| Formula | Case | Functional | Remark | net Co atom uptake per ALD cycle at 100 °C [atoms/nm²] | net Si atom uptake per ALD cycle at 100 °C [atoms/nm²] | net Co atom uptake per ALD cycle at 200 °C [atoms/nm²] | net Si atom uptake per ALD cycle at 200 °C [atoms/nm²] | net Co atom uptake per ALD cycle at 300 °C [atoms/nm²] | net Si atom uptake per ALD cycle at 300 °C [atoms/nm²] |
|---|---|---|---|---|---|---|---|---|---|
| thermal ALD, film: CoSi$_2$, starting surface: CoSi$_2$(111), Si-terminated, pulse sequence: CoH(PF$_3$)$_4$, Si$_2$H$_6$ | doses: 10 Pa for 2 s then 100 Pa for 10 s, with 5 s purges | a mean-field microkinetic model on RPBE//rev-vdW-DF2 (worse than guessing on published processes) | this model missed its lab check; growth from the precursor alone may be false; no growth of CoSi2; that may be false, as this functional puts deposition too far uphill | 0.00 | 0.00 | 0.00 | 0.00 | 0.00 | 0.00 |